Computed values

Compound & Symmetry & Case & Theory & Density of states within about 0.4 eV of the Fermi level [states/eV per atom] \\
\hline
Ru2TaHf3 & No. 123 & - & HSE03 & 0.527 \\
Ni2IrRu4 & No. 156 & Pt_{Ru} (site 5 of 8), 12.5% Pt & HSEsol & 0.702 \\